Calculated properties

isolated neutral Al–Os atom pair, collision: head-on, energy: CM frame, electronic state: lowest found | scalar-relativistic LDA (remark: not checked against measurements; lacks spin-orbit coupling, which matters here) | minimum approach distance at an energy of 1 eV 1.697 Å | minimum approach distance at an energy of 3 eV 1.634 Å | minimum approach distance at an energy of 10 eV 1.482 Å | minimum approach distance at an energy of 30 eV 1.273 Å | minimum approach distance at an energy of 100 eV 1.016 Å
antipolar orthorhombic HfO2 (space group Pbca) with substitutional tantalum at 12.5% of cation sites and charge-compensating vacancies at 3.12% of cation sites, zero pressure, one Hf27Ta4O64 SQS | r2SCAN (remark: not checked against measurements) | energy referenced to the polar Pca21 structure -17.4 meV per formula unit
YAG (Y3Al5O12) (Ia-3d), P substitutional on O | DD-RSH-CAM | d_min(P–O), q = +5 1.57 Å | distance of the P atom from the lattice site, charge +5 1.70 Å | d_min(P–O), q = +3 1.59 Å | distance of the P atom from the lattice site, charge +3 0.95 Å | d_min(P–O), q = +1 1.75 Å | distance of the P atom from the lattice site, charge +1 0.70 Å
amorphous In-Ga-Zn oxide (In:Ga:Zn = 1:1:4), Ga atom (bonded to 4 O; 3.10 Å from the defect) at interstitial H (charge -1; as a hydroxyl; nearest metals Zn at 2.4 Å, Zn at 2.4 Å, Ga at 3.1 Å, In at 3.4 Å and Ga at 3.4 Å) | LAK on r2SCAN geometries (remark: such values missed their lab check; a learned potential made the glass; metals trap two of the electrons, and in HSE06 such forms are almost never as stable as charge +1) | gallium-71 quadrupolar coupling C_Q 11.7 MHz
p(2×2) asymmetric-dimer reconstruction of clean Si(100), C atom (bonded to 2 H, O and C; C-O 1.44 Å, C-C 1.51 Å; one of 3 alike) of intact adsorbed Si(OEt)4, adsorbate coverage of 0.85 per nm² | PBEsol ΔSCF on r2SCAN+rVV10 geometries (remark: not checked against measurements; at best metastable, as a reacted form is lower) | core-level C 1s binding-energy shift (relative to C bonded to 2 H, O and C in gaseous Si(OEt)4) 0.05 eV
rocksalt ScP, r2SCAN-optimized geometry | LAK | ρ₀λ product (constant mean free path approximation) 59.8 ×10⁻¹⁶ Ω m²
the gas-phase ion-pair formation e⁻ + Si(NMe2)(OMe)2 → Si(NMe2)(OMe)⁺ + OCH3⁻ + e⁻ | r2SCAN-D4//ωB97X-D3(BJ) (remark: not checked against measurements) | thermochemical threshold at 0 K 9.20 eV
H scission step SiH3OC(CH3)(CHC(CH3)(O))* → SiH2OC(CH3)(CHC(CH3)(O))* + H* on the Si termination of NiSi2(111) | optB88-vdW//rev-vdW-DF2 (remark: the same calculation in rev-vdW-DF2 missed its lab check) | apparent activation energy relative to the gas-phase reactant -1.10 eV
a shorted capacitor of polar (Pca21) Hf0.5Zr0.5O2 (001) between W(110) electrodes, 8 cation planes thick, ordered alloy, bcc W strained to fit the film, abrupt single-domain model, polarization counted from cubic fluorite, with 1/2 N added for each outermost cation at its top interface, polarized away from the top interface, at the interface that the polarization points away from | r2SCAN+rVV10 (remark: not checked against measurements) | Δz_max of the film's O beyond its outermost cations 1.62 Å
fluorite CoSi2 Σ11 (113)[1-10] STGB containing Mg substituted for Co, solute coverage of 1.07 nm⁻² | r2SCAN + Landauer transport (remark: this method missed its lab check on pure metals' clean boundaries; may not be converged) | solute contribution to the specific grain boundary resistance -0.050 fΩ m² | area-normalized resistance 1.94 fΩ m² | average reflection probability R 60.8 % | Landauer conductance per unit cross-sectional area 0.3140 ×10¹⁵ S/m²
zinc-blende GaAs (F-43m), Ni on Ga's site, in the growth that favours it most, with chemical potentials relative to the elements of -0.36 eV for Ni and -0.67 eV for Ga | r2SCAN with HSE06 band edges (remark: the defect may not keep this charge in a larger cell; not checked against measurements) | formation energy E_f of the defect with charge -3 for a Fermi level at the top of the valence band 4.97 eV
amorphous InGaZnO_x (In/Ga/Zn molar ratio 3/2/1), O atom (neighbours Ga at 1.92 Å (which has 5 O), In at 2.17 Å (6 O), In at 2.20 Å (5 O), In at 2.32 Å (5 O)), quenched structure 1, no defects | LAK ΔSCF on r2SCAN geometries (remark: not checked against measurements; a learned potential made the glass) | XPS chemical shift ΔE_b of the O 1s level relative to its mean in the defect-free film -0.06 eV
interstitial Co in a-SiCN:H with 39 at.% H, q = +1 e, Fermi level in mid-gap, arithmetic mean over the global-minimum sites of the cells | HSE06 on r2SCAN geometries (remark: not checked against measurements; the glass is a bond-switching model; the glass settled further in some cells) | solution energy relative to a free Co atom -1.73 eV
Ag at the Σ17 (410)[001] symmetric tilt grain boundary in fcc Cu, one solute atom per 0.79 nm² | r2SCAN (remark: only its sign was checked against measurements) | Rice-Wang change in cleavage work per impurity atom (negative when embrittling), impurity at its minimum-energy site on either cleaved surface 0.01 eV | change in ideal work of separation per area, solute in its most stable free-surface site on either side 0.00 J m⁻²
(111)Si/SiO2 structure, mean line of the regular Si atoms inside the amorphous SiO2 in a stack | HSE06 ΔSCF (remark: one small model of the interface; includes this model's interface dipole) | binding-energy separation between the Si 2p core level and the VBM of Si (calibrated with one measured line) 103.00 eV
native oxide of Co metal (wurtzite CoO(0001) model, 5.7 bridging OH groups per nm²), reaction O-H* + MoO2Cl2 → O-MoO2Cl* + HCl at a full inhibitor layer of acetic acid (bound by AcOH + OH* → C2H3O2* + H2O; 5.7 per nm²), less one molecule per cell,, 1.40 nm² periodic slab model | r2SCAN+rVV10 (remark: not checked against measurements; a higher saddle may lie on the way) | transition-state level, with the zero of energy at the separated reactants -1.03 eV | activation barrier relative to the adsorbed state 0.82 eV | inhibitor-induced shift in transition-state energy (inhibited minus uninhibited surface, each at its best site) 0.61 eV
amorphous In-Zn-O with In:Zn = 1:5, O atom (bonded to 1 In and 3 Zn at 2.00 to 2.08 Å), quenched structure 2, no defects | HSE06 on r2SCAN geometries (remark: such values missed their lab check; a learned potential made the glass) | C_Q(¹⁷O) 1.63 MHz
hydrogen interstitial defect in amorphous In-Ga-Zn oxide of metal composition In:Ga:Zn = 2:1:2, independent structural model 1 with 161 atoms | r2SCAN + transition-state theory (remark: a learned potential made the glass; the activation energy is too high, to judge by measurements) | activation energy of diffusion for the defect in the +1 charge state, 100–400 °C 1.17 eV | log D_0 (base 10, D_0 in cm²/s) from the Arrhenius relation D = D_0 exp(-E_a/kT), q = +1, 100 to 400 °C -0.5
the aqueous conversion of [Ni(NH3)5(H2O)]²⁺ (octahedral, triplet) to [Ni(NH3)5]²⁺ (square pyramidal, triplet), balanced by liquid water | ωB97M-V/SMD//B3LYP-D4 with no outer waters (remark: not checked against measurements) | ΔG⦵ at 25 °C 16.1 kJ/mol
Rh(110) substrate with a pseudomorphic Au coating | r2SCAN+rVV10 (remark: this method missed its lab check on wetting; the slab's magnetism may be an artefact) | energy cost per film atom of growing monolayer 1 from strain-free bulk metal (negative when wetting is favoured) -0.54 eV | incremental formation energy per atom of layer 2 vs. unstrained bulk metal -0.01 eV | incremental formation energy per atom of layer 3 vs. unstrained bulk metal 0.03 eV | areal energy cost of depositing the first monolayer from the bulk metal (negative if favorable) -0.86 J m⁻² | E_b per atom at 1 ML vs. free atoms (positive = bound) 4.36 eV | subsurface burial energy of the first monolayer, per atom (negative if burial is favored) 1.06 eV
gaseous In(iPr)Cl2 | PBE0-D3(BJ) | electric dipole moment 4.34 D | energy of the highest-lying occupied molecular orbital -7.85 eV | calculated E_LUMO − E_HOMO 6.16 eV | ZPE correction to the electronic energy 249.6 kJ/mol | S° at T = 298 K 416 J/(mol K) | ω of the strongest IR band (harmonic) 358 1/cm
bare W(110), Ru atom (in C8H10O2Ru; bonded to 6 C, and to 2 W of the surface) of reacted tricarbonyl(2,3-dimethylbutadiene)ruthenium (split into C8H10O2Ru (on W) and CO (on W)), coverage 0.88 per nm² | r2SCAN on r2SCAN+rVV10 geometries (remark: other products may be lower) | net Bader charge of the ruthenium atom in the ground state 0.34 e | net Bader charge of the core-ionized ruthenium atom, core-hole charge included -0.02 e | increase in the adsorbate's Bader electron population with the core hole (an overestimate of the charge transfer) 0.99
C (Fd-3m), substitutional B solute on the C site at a coherent (111) twin boundary, in the q = -1 charge state | HSE06 on r2SCAN geometries (remark: not checked against measurements) | segregation energy at the site closest to the fault plane (negative = bound) -0.075 eV
monoclinic HfO2 (P2_1/c), Re substitutional on Hf, M_tot = 2 μ_B at q = +1, M_tot = 3 μ_B at q = 0 | r2SCAN (remark: a lower electronic state was found; such energies were too low in their lab check) | vertical luminescence energy for conduction-band electron capture, initial defect charge +1 0.69 eV | vertical electron photoionization energy of the defect in charge state 0 3.55 eV
InGaZnO4 in the amorphous phase, In atom (with a share of the trapped electrons; neighbours O at 2.10, 2.21, 2.34 and 2.41 Å; nearest metal In at 2.98 Å; 2.09 Å from the defect) at an O vacancy holding one H (charge -1; as H on metal; the missing O was bonded to 2 Ga and 1 Zn; nearest metals In at 2.0 Å, In at 2.1 Å, In at 2.4 Å, Ga at 2.8 Å and Ga at 3.5 Å) | r2SCAN (remark: a learned potential made the glass; it may ionize in a larger cell; metals trap two of the electrons, and in HSE06 such forms are almost never as stable as charge +1) | increase in s-electron count within the atomic sphere relative to the same atom without the defect 0.18
amorphous InGaZnO_x (In/Ga/Zn molar ratio 3/1/1), In atom (bonded to 4 O and 1 H; to 5 O without the defect; 1.97 Å from the defect) at an O vacancy holding one H (charge +1; as H on metal; the missing O was bonded to 2 In and 2 Zn; nearest metals Zn at 1.8 Å, In at 2.2 Å, Zn at 2.6 Å, In at 3.1 Å and Ga at 3.1 Å) | r2SCAN (remark: not checked against measurements; a learned potential made the glass; without the cell's charged background, about 0.2 eV higher per unit of positive charge; with the core hole its sign may differ) | initial-state In 1s core-level binding energy shift relative to the In average in the defect-free film 0.70 eV | initial-state contribution to the In 1s binding energy shift, referenced to the same atom with no defect present 0.32 eV
Br adsorbed on clean RuAl(110), coverage 4.0 nm⁻², reaction HBr(g) → Br(surface) + 1/2 H2(g), in-plane supercell area: 1.00 nm2 | RPBE//r2SCAN+rVV10 (remark: r2SCAN+rVV10 missed its lab check; r2SCAN+rVV10's magnetism here may be an artefact) | coverage-averaged reaction energy, 0 → this coverage -1.19 eV
isolated neutral Al–K atom pair, lowest-energy electronic state found | scalar-relativistic r2SCAN | energy difference ΔE between the second-lowest and lowest electronic configurations found at a separation of 2.8 Å 0.10 eV
Al (Fm-3m), interstitial O, most stable site, O next to 4 Al | r2SCAN | lowest of the three local vibrational mode energies of O (host atoms fixed) 57 meV | O LVM energy (middle of 3 modes, fixed host) 57 meV | highest of the three localised-mode energies of oxygen (frozen host) 57 meV
a bilayer of WSSe (S-W-Se from the bottom) on MoSSe (S-Mo-Se from the bottom) in AbA CaC stacking, sites lettered from the bottom, anions in capitals, strained to a common lattice | optB86b-vdW (remark: not checked against measurements) | vacuum-aligned VBM (upper-side vacuum) -4.606 eV | E_C − E_vac,top -3.513 eV
Mo (Im-3m), O interstitial defect, in equilibrium with O2 at 1 bar, compound phases excluded | r2SCAN (remark: this method missed its lab check on heats of solution) | log10 of the oxygen solubility (atoms per host atom) at 800 °C -2.1
OAc⁻ formation via Co atom loss upon electron attachment to gas-phase Co(OAc) | CCSD(T)//ωB97X-D3(BJ) (remark: not checked against measurements; spin-contaminated) | thermochemical threshold at 0 K 0.78 eV